DFT results

[HISS] interstitial H in amorphous In-Zn oxide (In:Zn = 2:1), 168-atom sample no. 4 (remark: a learned potential made the glass; the activation energy is too high, to judge by measurements): E_m (long-range, from the deepest site), q = +1 = 1.36 eV
[HSE06 (relaxed in HSE06)] amorphous Ga2O3 containing an H_i defect, sample average (remark: a learned potential made the glass; the activation energy is too high, to judge by measurements): E_m (long-range, from the deepest site), q = +1 = 1.38 eV
[DD-PBE0] V_O in a-In-Ga-Zn-O (In:Ga:Zn = 1:3:2), N = 168 atoms, sample 2 (remark: a learned potential made the glass; not checked against measurements): E_m (long-range, from the deepest site), q = +2 = 2.02 eV
[DD-PBE0] H interstitial in an amorphous In-Zn mixed oxide (In:Zn = 5:1 by moles of metal), N = 174 atoms, sample 1 (remark: a learned potential made the glass; the activation energy is too high, to judge by measurements): E_m (long-range, from the deepest site), q = +1 = 1.17 eV
[DFT-HSE06] a-In-Ga-Zn-O (In:Ga:Zn = 1:4:1) containing an H_i defect, N = 174 atoms, sample 3 (remark: a learned potential made the glass; the activation energy is too high, to judge by measurements): E_m (long-range, from the deepest site), q = +1 = 1.35 eV
[DD-PBE0] V_O defect in amorphous Ga-Zn oxide, Ga/Zn = 5/1, N = 174 atoms, sample 3 (remark: a learned potential made the glass; not checked against measurements; corrected for the glass's own relaxation): E_m (long-range, from the deepest site), q = +2 = 1.65 eV
[HSE06 (relaxed in HSE06)] H interstitial in an amorphous In-Ga mixed oxide (In:Ga = 1:5 by moles of metal), N = 180 atoms, sample 1 (remark: a learned potential made the glass; the activation energy is too high, to judge by measurements): E_m (long-range, from the deepest site), q = +1 = 1.44 eV
[DD-PBE0] V_O in a-In-Ga-Zn-O (In:Ga:Zn = 1:1:2), N = 162 atoms, sample 7 (remark: a learned potential made the glass; not checked against measurements; corrected for the glass's own relaxation): E_m (long-range, from the deepest site), q = +2 = 1.49 eV
[HISS] interstitial H in amorphous Ga-Zn oxide (Ga:Zn = 2:1), 168-atom sample no. 3 (remark: a learned potential made the glass; the activation energy is too high, to judge by measurements): E_m (long-range, from the deepest site), q = +1 = 1.54 eV
[HISS] V_O defect in amorphous In-Ga oxide, In/Ga = 3/1, N = 180 atoms, sample 8 (remark: a learned potential made the glass; not checked against measurements; the highest saddle's energy is only estimated; corrected for the glass's own relaxation): E_m (long-range, from the deepest site), q = +2 = 2.00 eV
[HISS] a-In-Ga-Zn-O (In:Ga:Zn = 2:3:1) containing an H_i defect, N = 174 atoms, sample 4 (remark: a learned potential made the glass; the activation energy is too high, to judge by measurements): E_m (long-range, from the deepest site), q = +1 = 1.63 eV
[DFT-r2SCAN] a-In-Ga-Zn-O (In:Ga:Zn = 5:1:6) containing an H_i defect, N = 162 atoms, sample 4 (remark: a learned potential made the glass; the activation energy is too high, to judge by measurements): E_m (long-range, from the deepest site), q = +1 = 1.02 eV
[DFT-HSE06] V_O defect in amorphous InGaZnO4 generated with a cooling rate of 270 K/ps, N = 168 atoms, sample 6 (remark: a learned potential made the glass; not checked against measurements): E_m (long-range, from the deepest site), q = +2 = 1.28 eV
[HSE06 (relaxed in HSE06)] V_O defect in amorphous Ga-Zn oxide, Ga/Zn = 1/2, N = 156 atoms, sample 5 (remark: a learned potential made the glass; not checked against measurements): E_m (long-range, from the deepest site), q = +2 = 1.60 eV
[HISS] V_O defect in amorphous In-Ga oxide, In/Ga = 1/1, N = 180 atoms, sample 3 (remark: a learned potential made the glass; not checked against measurements; the highest saddle's energy is only estimated; corrected for the glass's own relaxation): E_m (long-range, from the deepest site), q = +2 = 1.83 eV
[HISS] an O vacancy in amorphous In-Ga-Zn oxide (In:Ga:Zn = 3:2:1), 174-atom sample no. 7 (remark: a learned potential made the glass; not checked against measurements): E_m (long-range, from the deepest site), q = +2 = 1.39 eV
[DFT-r2SCAN] interstitial H in amorphous In-Ga oxide (In:Ga = 2:1), mean over samples (remark: a learned potential made the glass; the activation energy is too high, to judge by measurements): E_m (long-range, from the deepest site), q = +1 = 1.38 eV
[HSE06 (relaxed in HSE06)] a-In-Ga-Zn-O (In:Ga:Zn = 2:2:1) containing an H_i defect, N = 168 atoms, sample 3 (remark: a learned potential made the glass; the activation energy is too high, to judge by measurements): E_m (long-range, from the deepest site), q = +1 = 1.32 eV
[HISS] amorphous In2O3 containing an H_i defect, N = 180 atoms, sample 2 (remark: a learned potential made the glass; the activation energy is too high, to judge by measurements): E_m (long-range, from the deepest site), q = +1 = 1.47 eV
[HSE06 (relaxed in HSE06)] a-In-Ga-Zn-O (In:Ga:Zn = 2:1:2) containing an H_i defect, sample average (remark: a learned potential made the glass; the activation energy is too high, to judge by measurements): E_m (long-range, from the deepest site), q = +1 = 1.35 eV
[DFT-HSE06] interstitial H in amorphous In-Ga-Zn oxide (In:Ga:Zn = 2:1:1), 171-atom sample no. 4 (remark: a learned potential made the glass; the activation energy is too high, to judge by measurements): E_m (long-range, from the deepest site), q = +1 = 1.14 eV
[DFT-HSE06] interstitial H in amorphous In-Zn oxide (In:Zn = 1:2), 156-atom sample no. 1 (remark: a learned potential made the glass; the activation energy is too high, to judge by measurements): E_m (long-range, from the deepest site), q = +1 = 1.22 eV
[DFT-HSE06] interstitial H in amorphous In-Ga-Zn oxide (In:Ga:Zn = 4:2:3), 168-atom sample no. 1 (remark: a learned potential made the glass; the activation energy is too high, to judge by measurements; the highest saddle's energy is only estimated): E_m (long-range, from the deepest site), q = +1 = 1.62 eV
[DFT-HSE06] V_O defect in amorphous In-Ga oxide, In/Ga = 1/2, N = 180 atoms, sample 7 (remark: a learned potential made the glass; not checked against measurements): E_m (long-range, from the deepest site), q = +2 = 2.08 eV
[DFT-HSE06] H interstitial in an amorphous Ga-Zn mixed oxide (Ga:Zn = 1:1 by moles of metal), N = 162 atoms, sample 3 (remark: a learned potential made the glass; the activation energy is too high, to judge by measurements; the highest saddle's energy is only estimated): E_m (long-range, from the deepest site), q = +1 = 1.42 eV
[DFT-r2SCAN] H interstitial in an amorphous Ga-Zn mixed oxide (Ga:Zn = 1:5 by moles of metal), N = 150 atoms, sample 7 (remark: a learned potential made the glass; the activation energy is too high, to judge by measurements): E_m (long-range, from the deepest site), q = +1 = 1.36 eV
[DFT-HSE06] V_O in a-In-Ga-Zn-O (In:Ga:Zn = 4:1:1), N = 174 atoms, sample 7 (remark: a learned potential made the glass; not checked against measurements): E_m (long-range, from the deepest site), q = +2 = 1.43 eV
[DFT-r2SCAN] V_O defect in amorphous In-Zn oxide, In/Zn = 1/3, N = 153 atoms, sample 4 (remark: a learned potential made the glass; not checked against measurements): E_m (long-range, from the deepest site), q = +2 = 1.19 eV
[DD-PBE0] interstitial H in amorphous In-Ga-Zn oxide (In:Ga:Zn = 3:1:1), 168-atom sample no. 1 (remark: a learned potential made the glass; the activation energy is too high, to judge by measurements): E_m (long-range, from the deepest site), q = +1 = 1.31 eV
[DD-PBE0] V_O in a-In-Ga-Zn-O (In:Ga:Zn = 1:2:1), N = 171 atoms, sample 4 (remark: a learned potential made the glass; not checked against measurements; corrected for the glass's own relaxation): E_m (long-range, from the deepest site), q = +2 = 1.87 eV
[HSE06 (relaxed in HSE06)] H interstitial in an amorphous In-Zn mixed oxide (In:Zn = 1:5 by moles of metal), N = 150 atoms, sample 5 (remark: a learned potential made the glass; the activation energy is too high, to judge by measurements): E_m (long-range, from the deepest site), q = +1 = 1.22 eV
[HSE06 (relaxed in HSE06)] V_O in a-In-Ga-Zn-O (In:Ga:Zn = 2:1:3), N = 162 atoms, sample 4 (remark: a learned potential made the glass; not checked against measurements; corrected for the glass's own relaxation): E_m (long-range, from the deepest site), q = +2 = 1.69 eV